Simulation summary

Q: What does r²SCAN+rVV10 give for Ra2Sb2Te3(01-18) (R-3m)?
A: The γ_surf is 0.4 J/m^2.

Q: What does r2SCAN give for the (011) facet of magnesium copper arsenide (MgCuAs) (Pnma)?
A: The γ_surf is 0.8 J/m^2.

Task: estimate the r2SCAN result for the (103) surface of Ta3Ni4Sn4 (I-42m) (no spin).
Answer: γ_surf 1.9 J/m^2

Task: estimate the r2SCAN result for intermetallic CuZn(100) (P213).
Answer: γ_surf 1.2 J/m^2

Task: estimate the r2SCAN result for intermetallic ZrTc(210) (Pm-3m).
Answer: γ_surf 2.6 J/m^2

Q: What does r2SCAN give for Li2Mn2GeO5(100) (Cmc21)?
A: The γ_surf is 1.4 J/m^2.

Q: What does r2SCAN give for the (01-11) surface of CaCo2N2 (P-3m1)?
A: The γ_surf is 0.8 J/m^2.

Q: What does r2SCAN give for intermetallic MnIrAl2(101) (P4/mmm)?
A: The γ_surf is 2.0 J/m^2.

Task: estimate the r²SCAN+rVV10 result for intermetallic K5Hg3Sn2Bi(110) (Cmc21).
Answer: γ_surf 0.3 J/m^2

Task: estimate the r²SCAN+U result for KFe2OF5(100) (P4/mmm).
Answer: γ_surf 0.6 J/m^2

Task: estimate the r2SCAN result for the (311) surface of LiFeCr4S8 (F-43m).
Answer: γ_surf 0.8 J/m^2

Q: What does r2SCAN give for intermetallic MnCo2Rh(110) (F-43m)?
A: The γ_surf is 1.9 J/m^2.

Task: estimate the r2SCAN result for Ba4Mn2TiSbO11(112) (I41md).
Answer: γ_surf 0.9 J/m^2

Task: estimate the r2SCAN result for intermetallic Ti2CoPd5(101) (I4/mmm).
Answer: γ_surf 1.8 J/m^2

Task: estimate the r2SCAN result for the (100) surface of Cs2ZnGe4S10 (I-4).
Answer: γ_surf 0.2 J/m^2

Q: What does r2SCAN give for the (210) surface of Pd2Te (Pnma)?
A: The γ_surf is 0.5 J/m^2.

Task: estimate the r2SCAN result for intermetallic ScTi4Mn2(01-15) (R-3m).
Answer: γ_surf 1.6 J/m^2

Q: What does r2SCAN give for intermetallic Ni4Pd3Cu(100) (P4mm)?
A: The γ_surf is 1.9 J/m^2.

Q: What does r²SCAN+rVV10 give for Fr2SrCdAt6(121) (I4/m)?
A: The γ_surf is 0.2 J/m^2.

Q: What does r2SCAN give for the (101) surface of RuRe2O6 (Pbcn)?
A: The γ_surf is 1.8 J/m^2.

Task: estimate the r2SCAN result for the (02-21) facet of magnesium gallium chloride (MgGaCl3) (R-3c).
Answer: γ_surf 0.2 J/m^2

Q: What does r2SCAN give for intermetallic TaMn2Fe6(110) (Imm2)?
A: The γ_surf is 2.4 J/m^2.

Q: What does r²SCAN+rVV10 give for the (001) surface of Cs2SrCdI6 (P21/c)?
A: The γ_surf is 0.2 J/m^2.

Task: estimate the r²SCAN+rVV10 result for the (010) facet of bismuth aluminum telluride (BiAl3Te3) (Cm).
Answer: γ_surf 0.7 J/m^2

Task: estimate the r2SCAN result for intermetallic Ni2Pd3(102) (P4/mmm).
Answer: γ_surf 1.8 J/m^2

Task: estimate the r²SCAN+rVV10 result for the (01-1) surface of FeSO4·5H2O (P-1).
Answer: γ_surf 0.3 J/m^2

Q: What does r2SCAN give for the (103) surface of MgScZrN3 (Imm2)?
A: The γ_surf is 1.3 J/m^2.

Q: What does r2SCAN give for the (111) facet of gadolinium molybdenum oxide (Gd2Mo3O12) (Pba2)?
A: The γ_surf is 0.5 J/m^2.

Q: What does r2SCAN give for intermetallic Fe5Ga2Al(116) (I4/mmm)?
A: The γ_surf is 1.8 J/m^2.

Q: What does r2SCAN give for intermetallic W4Tc(12-35) (R-3m)?
A: The γ_surf is 3.5 J/m^2.

Task: estimate the r2SCAN result for intermetallic Mn3Pd(10-1) (Immm).
Answer: γ_surf 1.7 J/m^2

Q: What does r2SCAN give for Cs2Hg(TeO3)2(001) (C2/m)?
A: The γ_surf is 0.2 J/m^2.